First-principles data

crystal & symmetry & method & remark & result \\
\hline
Ba6RhPt & R-3 & r2SCAN & - & principal component of the electric field gradient at the barium site -7.43 ×10²¹ V/m²; Ba-site field-gradient asymmetry parameter 0.34; absolute value of eQV_zz/h at the barium nucleus 42.4 MHz; position of the highest-frequency peak in the barium NQR spectrum 21.6 MHz; principal component of the electric field gradient at the rhodium site -0.19 ×10²¹ V/m²; Rh-site field-gradient asymmetry parameter 0.00 \\
Rb4CaCl6 & R-3c & r²SCAN+rVV10 & - & 4p orbital population per Rb atom (occupied states) 6.0; normalized first moment of the occupied Rb 4p projected density of states about the VBM -8.30 eV; 3p orbital population per Cl atom (occupied states) 5.8; normalized first moment of the occupied Cl 3p projected density of states about the VBM -0.67 eV \\
Ta2NiB2 & Immm & r2SCAN & - & intensity reflection coefficient at 450 nm 45 %; intensity reflection coefficient at 550 nm 46 %; intensity reflection coefficient at 633 nm 50 %; intensity reflection coefficient at 650 nm 50 % \\
NaBi2IrO6 & P21/c & r2SCAN & - & formation energy from the elements -1.3 eV/atom \\
BaLaCuSeS2 & Cmcm & r²SCAN+rVV10 & elastically unstable & stiffness coefficient c44 -12.5 GPa; stiffness coefficient c55 30.0 GPa; stiffness coefficient c66 39.0 GPa \\
Ti3Ir2Ge3 & P-62m & r2SCAN & - & small-sphere absorption in water over the 400–700 nm range 9.1 μm²/μm³; small-sphere absorption in water over the 700–1350 nm range 3.3 μm²/μm³ \\
YSc2HfP4 & P2/m & r2SCAN & - & Sc–P nearest-neighbor distance 2.63 angstrom; Hf–P nearest-neighbor distance 2.66 angstrom; Y–P nearest-neighbor distance 2.74 angstrom \\
BiInS2 & R-3m & r²SCAN+rVV10 & - & 6s orbital population per Bi atom (occupied states) 2.0; mean energy of the filled bismuth 6s states measured from the Fermi level -11.03 eV; 6p orbital population per Bi atom (occupied states) 2.2; 5s orbital population per In atom (occupied states) 1.8; mean energy of the filled indium 5s states measured from the Fermi level -3.60 eV; 5p orbital population per In atom (occupied states) 1.1 \\
Ti4MnCo5 & P4/mmm & r2SCAN & - & B0 161 GPa \\
ScRu2Ge2 & I4/mmm & r2SCAN & - & scandium 3d density of states at the Fermi energy per eV per scandium atom 0.75; ruthenium 4d density of states at the Fermi energy per eV per ruthenium atom 0.63; germanium 4s density of states at the Fermi energy per eV per germanium atom 0.033; germanium 4p density of states at the Fermi energy per eV per germanium atom 0.16 \\
Hf2ZrTiN4 & P2/m & r2SCAN & metallic, and in good metals electrons carry most of the heat & electronic thermal conductivity κe at room temperature estimated using the Wiedemann-Franz law 32 W/m·K; B/G 1.60; longitudinal speed of sound 6.97 km/s; transverse sound velocity 4.07 km/s; average elastic wave velocity vm 4.52 km/s; TD 600 K; minimum lattice thermal conductivity 1.7 W/m·K \\
CuAgGa & P4/nmm & r2SCAN & - & principal component of the electric field gradient at the gallium site -2.48 ×10²¹ V/m²; Ga-site field-gradient asymmetry parameter 0.00; absolute value of eQV_zz/h at the gallium nucleus 10.2 MHz; position of the highest-frequency peak in the gallium NQR spectrum 5.12 MHz \\
NaBa3AuO6 & R-3c & r2SCAN & - & shear modulus 45.5 GPa; Young's modulus (Y) 117 GPa; Poisson ratio (ν) 0.28; mass per unit volume 6.78 g/cm³; B 90.4 GPa; AU 0.05 \\
Mg2ZnWO6 & R3 & r2SCAN & - & B/G 1.84; longitudinal speed of sound 6.48 km/s; transverse sound velocity 3.64 km/s; average elastic wave velocity vm 4.05 km/s; TD 548 K; minimum lattice thermal conductivity 1.6 W/m·K \\
NaInSnF6 & P4_2nm & r2SCAN & - & mean atoms-in-molecules (AIM) basin volume for Na 8.7 Å³; mean atoms-in-molecules (AIM) basin volume for In 11.4 Å³; mean atoms-in-molecules (AIM) basin volume for Sn 21.0 Å³; mean atoms-in-molecules (AIM) basin volume for F 17.1 Å³ \\
BAM (MgAlB14) & - & r2SCAN & - & Im ε_inter at ħω = 0.5 eV 11; Im ε_inter at ħω = 0.75 eV 5.8; Im ε_inter at ħω = 1 eV 5.0; Im ε_inter at ħω = 1.25 eV 4.8; Im ε_inter at ħω = 1.5 eV 3.4; Im ε_inter at ħω = 2 eV 2.4 \\